Simulation summary

Formula; Space group; Case; Method; Result
CaMg11Pd; C2/m; -; r2SCAN; formation enthalpy -0.14 eV per atom
AgLa3N; Pnma, #62; (101) surface plane; r2SCAN; surface energy per unit area 0.80 J m-2